DFT results

compound	symmetry	case	functional	remark	result
bare W(110)	-	band of the antisymmetric W-C stretch of C bonded to O and three W (one mode per cell) at the reacting site after the step Ru(dmbd)(CO)3 → Ru(dmbd)(CO)2* + CO* (dmbd = 2,3-dimethylbutadiene), 1.1 nm² cell	GGA-PBEsol	such values missed their lab check in r2SCAN+rVV10; the product may have lower forms	band position (harmonic approximation) 429 cm⁻¹
amorphous SiO2 with 4.1 OH per nm²	-	loss peak (mostly the symmetric C-H stretch of CH3 bonded to N) in the infrared difference spectrum (after less before, reacting groups only, field normal to the surface, 20 cm-1 line width) of the step O-H* + (O)2Hf(C5H5)(NMe2)* → (O)3Hf(C5H5)* + HNMe2 (earlier: HfCp(NMe2)3 binds at O-H and loses NMe2 as HNMe2, then the grafted group loses NMe2 as HNMe2 to another O-H), 1.5 nm² cell	r2SCAN+rVV10	such values missed their lab check in r2SCAN+rVV10; one small patch, and a learned potential made the glass; the product may have lower forms	band position (harmonic approximation) 2952 cm⁻¹
a-HfO2 surface at a coverage of 6.7 OH/nm²	-	band of the O-H stretch of weakly hydrogen-bonded OH bonded to two Hf (the lower in wavenumber of 2 such; one mode per cell) at the reacting site before the step O-H* + O-HfCl3* → (O)2HfCl2* + HCl (earlier: HfCl4 binds at O-H and loses Cl as HCl), in-plane cell area of 1.2 nm²	GGA-PBEsol	such values missed their lab check in r2SCAN+rVV10; one small patch, and a learned potential made the glass	band position (harmonic approximation) 3469 cm⁻¹
Rh(111) with no preadsorbed species	-	band of the Rh-C stretch of CH3 bonded to Al and Rh (one mode per cell) at the reacting site before the step Cl* + AlMe2* → AlMe2Cl (earlier: AlMe2Cl monomer dissociates at its bond to Cl), in-plane cell area of 1.0 nm²	GGA-PBEsol	such values missed their lab check in r2SCAN+rVV10	band position (harmonic approximation) 444 cm⁻¹
zinc-blende Si0.5Ge0.5	-	F-Sn pair (F_{i}–Sn_{Ge}), an ordered alloy, charge -1, C3v symmetry, local vibrational mode: the 2nd highest of 3, in a phonon gap	RPBE at r2SCAN's lattice	its lab check passed, but had no case like this; may depend on the cell's size and k-points	harmonic wavenumber ν̃ 270 cm⁻¹
a-InGaZnO4 surface at a coverage of 6.9 OH/nm²	-	band of the O-H stretch of hydrogen-bonded OH bonded to Si (one mode per cell) at the reacting site after the step O-Si(SiCl3)Cl2* + H2O → O-Si(SiCl3)Cl(OH)* + HCl (earlier: Si2Cl6 binds at O-H and loses Cl as HCl; SiCl3 = trichlorosilyl), in-plane cell area of 1.2 nm²	rev-vdW-DF2	such values missed their lab check in r2SCAN+rVV10; one small patch, and a learned potential made the glass; the product may have lower forms	band position (harmonic approximation) 3002 cm⁻¹
Ru(0001), with a quarter layer of O in hcp hollows (2×2)	-	band of the symmetric C-H stretch of CH2 bonded to C and Zn (mixed with the C-H stretch of CH3 bonded to C; one mode per cell) at the reacting site after the step ZnEt2 → ZnEt* + Et*, 1.0 nm² cell	GGA-PBEsol	such values missed their lab check in r2SCAN+rVV10; the product may have lower forms	band position (harmonic approximation) 2949 cm⁻¹
ZnO	-	vacancy-N pair (VO–NO), charge +2, Cs symmetry, local vibrational mode: the only one	RPBE at r2SCAN's lattice	its lab check passed, but had no case like this	harmonic wavenumber ν̃ 670 cm⁻¹
(2×1)-reconstructed Si(100) surface with each dimer capped by one OH and one H and all OH on the same side of the row	-	band of the Si-H stretch of SiH bonded to three Si (one mode per cell) at the reacting site after the step O-H* + O-HfCl3* → (O)2HfCl2* + HCl (earlier: HfCl4 binds at O-H and loses Cl as HCl), in-plane cell area of 1.2 nm²	rev-vdW-DF2	the product may have lower forms	band position (harmonic approximation) 2079 cm⁻¹
β-Si3N4(0001) with 6.0 OH and 6.0 NH per nm²	-	gain peak (mostly the antisymmetric deformation of CH3 bonded to N; the 3rd highest in wavenumber of 3 such) in the infrared difference spectrum (after less before, reacting groups only, field normal to the surface, 20 cm-1 line width) of the step O-H* + Hf(NMe2)4 → O-Hf(NMe2)3* + HNMe2, 1.5 nm² cell	r2SCAN+rVV10	such values missed their lab check in r2SCAN+rVV10; the product may have lower forms	band position (harmonic approximation) 1452 cm⁻¹
beta-Ga2O3	C2/m	vacancy-Be pair (VO–BeGa), charge -1, at a 6-fold site of Ga and a 3-fold site of O, C1 but nearly Cs symmetry, local vibrational mode: the 2nd highest of 2	HSE06 at r2SCAN's lattice	its lab check passed, but had no case like this	harmonic wavenumber ν̃ 883 cm⁻¹
2H-WS2	P63/mmc	H-vacancy pair (H_{i}–V_{S}), 2H polytype, at the measured lattice, charge -1, C3v symmetry, local vibrational mode: the highest of 2	RPBE	the ground state's spin is unsure	harmonic wavenumber ν̃ 1158 cm⁻¹